Simulation summary

1. orthorhombic Cs₂Cu₂HgS₂Se [Pmma]: r2SCAN+rVV10 E_form -0.65 eV/atom
2. monoclinic Ca₃PbSe₄ [P2/c], As_{Se}: r2SCAN, against HSE06's band edges E_A − E_V of the dopant 0.79 eV
3. Rb4Ag13 [R-3m]: r2SCAN+rVV10 average volume per atom 24.8 Å³ per atom
4. trigonal AlGeTe [P3̄m1]: DD-r2SCANH with spin-orbit coupling smallest vertical gap relative to the band gap E_g, both from DD-r2SCANH 0.21 eV